Computed values

1. Sc6C2Se3S [C2/m]: DFT-r2SCAN ρλ product along the least favorable axis 41.3 ×10⁻¹⁶ Ω m²
2. Y2W3Si4 [P21/c]: DFT-r2SCAN average Bader volume per Y atom 14.0 Å³, average Bader volume per W atom 17.8 Å³, average Bader volume per Si atom 17.2 Å³
3. KTlCo2Cl6 [C2/c]: r²SCAN+U+rVV10 mean atoms-in-molecules (AIM) charge on K 0.85 e, mean atoms-in-molecules (AIM) charge on Tl 0.77 e, mean atoms-in-molecules (AIM) charge on Co 1.24 e, mean atoms-in-molecules (AIM) charge on Cl -0.68 e
4. Gd3Al4AmO12 [Pm]: DFT-r2SCAN formation energy -3.51 eV/atom
5. NbNiCu [P6/mmm]: DFT-r2SCAN abs(CQ) for Ni 12.0 MHz, highest ν_NQR(Ni) 6.01 MHz, electric field gradient Vzz at Cu 0.35 ×10²¹ V/m², EFG asymmetry parameter η at the Cu site 0.00, abs(CQ) for Cu 1.86 MHz, highest ν_NQR(Cu) 0.929 MHz
6. Y3Rh9Zn3Si2 [P-62m]: DFT-r2SCAN imaginary part of the interband dielectric function at 0.5 eV 108, imaginary part of the interband dielectric function at 0.75 eV 52, imaginary part of the interband dielectric function at 1 eV 34, imaginary part of the interband dielectric function at 1.25 eV 28, imaginary part of the interband dielectric function at 1.5 eV 19, imaginary part of the interband dielectric function at 2 eV 21
7. Co4GaAl3 [Pmmm]: DFT-r2SCAN volume per atom 11.4 Å^3/atom
8. RaTl3 [P63/mmc]: DFT-r2SCAN optical absorption per unit volume of a small spherical particle in water between 400 and 700 nm 17 μm²/μm³, optical absorption per unit volume of a small spherical particle in water between 700 and 1350 nm 4.0 μm²/μm³
9. Na3CrNp2N6 [C2/m]: DFT-r2SCAN local magnetic moment on Cr 2.42 μ_B, local magnetic moment on Np 1.28 μ_B
10. TbYAg2Se4 [Cmm2]: DFT-r2SCAN (remark: 4f levels left out) energy above the convex hull 0.0 meV/atom, ρ 6.56 g cm⁻³
11. Sc2Pt3In [P-3m1]: DFT-r2SCAN formation energy -1.12 eV/atom
12. InRh5S8 [F-43m]: DFT-r2SCAN R at λ = 450 nm 41 %, R at λ = 550 nm 39 %, R at λ = 633 nm 46 %, R at λ = 650 nm 46 %
13. C12H10CoN2O6 [C2/c]: r²SCAN+rVV10 elastic stiffness constant C44 7.1 GPa, elastic stiffness constant C55 8.1 GPa, elastic stiffness constant C66 13.3 GPa, elastic stiffness constant C15 4.3 GPa, elastic stiffness constant C25 7.7 GPa, elastic stiffness constant C35 2.3 GPa
14. Mn2Co5SnB2 [P4/mbm]: DFT-r2SCAN abs(m_spin) on Mn (SOC) 3.62 μ_B, abs(m_spin) on Co (SOC) 0.75 μ_B, total spin magnetization with SOC 10.23 μB per formula unit
15. alamosite (PbSiO3): DFT-r2SCAN Pb 6s PDOS per atom integrated over occupied states 1.8, lead 6s band centre (filled states only, valence band top at zero) -5.38 eV, Pb 6p PDOS per atom integrated over occupied states 1.0, lead 6p band centre (filled states only, valence band top at zero) -3.09 eV, Si 3p PDOS per atom integrated over occupied states 0.9, silicon 3p band centre (filled states only, valence band top at zero) -4.93 eV
16. RbNa2ScBr6 [R3]: r²SCAN+rVV10 shifted to the HSE06 gap refractive index at 589 nm (E ⊥ c) 1.78, c-axis refractive index at 589 nm 1.79